Calculated properties

Compound & Space group & Case & Theory & Calculated smallest direct gap [eV] \\
\hline
RuIn₃ & P4₂/mnm & +2.4% shear strain between [001] and [110] & HSE & 1.082 \\